Calculated properties

Calculations on SrAu3Bi3 (space group P63/m) with r2SCAN+rVV10 yield a CIELAB lightness L* of 80, a colour parameter a* of 2, a CIELAB yellow-blue coordinate b* of 1 and a C* value in CIELAB color space of 2. With r2SCAN, we obtain for ScMg2Sn3 (space group Cmmm) a CIELAB lightness L* of 83, a colour parameter a* of 3, a CIELAB yellow-blue coordinate b* of -1 and a C* value in CIELAB color space of 3. With r2SCAN+rVV10, we obtain for Ba2ScHfSe6 (space group Fm-3m) a CIELAB lightness L* of 61, a colour parameter a* of 2, a CIELAB yellow-blue coordinate b* of -4 and a C* value in CIELAB color space of 4. With r2SCAN, we obtain for Y$_{2}$RhIn$_{8}$ (space group No. 123) a CIELAB lightness L* of 85, a colour parameter a* of -2, a CIELAB yellow-blue coordinate b* of 2 and a C* value in CIELAB color space of 3. With r2SCAN, we obtain for VFePd$_{6}$ (space group No. 123) a CIELAB lightness L* of 84, a colour parameter a* of 1, a CIELAB yellow-blue coordinate b* of -2 and a C* value in CIELAB color space of 3. Calculations on LaRhGa$_{6}$ (space group No. 123) with r2SCAN yield a CIELAB lightness L* of 79, a colour parameter a* of 3, a CIELAB yellow-blue coordinate b* of 2 and a C* value in CIELAB color space of 3. Calculations on La$_{2}$Au$_{4}$ZnAl$_{3}$ (space group No. 115) with r2SCAN yield a CIELAB lightness L* of 79, a colour parameter a* of -2, a CIELAB yellow-blue coordinate b* of 3 and a C* value in CIELAB color space of 3. Calculations on TbNiGa4 (space group Cmcm) with r2SCAN yield a CIELAB lightness L* of 82, a colour parameter a* of 1, a CIELAB yellow-blue coordinate b* of 0.00 and a C* value in CIELAB color space of 1.